Simulation summary

formula  symmetry  system  functional  result
La4AgZn3  P4/mmm  Y substituting for La (next to 4 Ag, 6 La and 4 Zn), 1 in 16  PBEsol  substitution energy -0.18 eV
KLuO2  R-3m, #166  (11-20) slab, film thickness 8.4 Å  HSE06  electron affinity 1.13 eV
Ca2PdIn  P4/mmm, #123  neutral interstitial H atom (H_i), 32-site supercell  PBEsol  density of states within about 0.4 eV of the Fermi level 0.512 states/eV per atom
MnFe5Al6  Cmmm, #65  (0 1 0) slab, film thickness 18.2 Å  SevenNet-0 (machine-learned potential)  surface energy 1.63 J/m²